## polar orthorhombic (Pca21) Hf0.5Zr0.5O2 with Al on 12.5% of the cation sites and Mo on 6.25% of the cation sites, stress-free, one quasi-random Hf13Zr13Al4Mo2O64 cell, single domain, axis 1 the long one and 3 along the polarization as counted from fluorite
r2SCAN+rVV10 results
clamped-ion piezoelectric constant e33: 0.49 C m⁻²
e33 (internal-strain contribution): -2.54 C m⁻²
C33 at fixed internal atomic coordinates: 451 GPa